Calculated properties

Within DFT-LDA, RbFeCl3 [P63/mmc] (-1% biaxial strain in the (0001) plane) is found to have a magnetic moment per atom of 0.8 μ_B/atom. Within r2SCAN meta-GGA, Mg2GeSiO6 [R3] is found to have a density ρ of 4.423 g cm⁻³, a mean nearest-neighbor separation of 1.848 Å, an a-axis lattice constant of 4.843 Å, a cell length c of 13.60 Å and a ⟨d⟩ from the Ge site to its 6 NNs of 1.901 Å.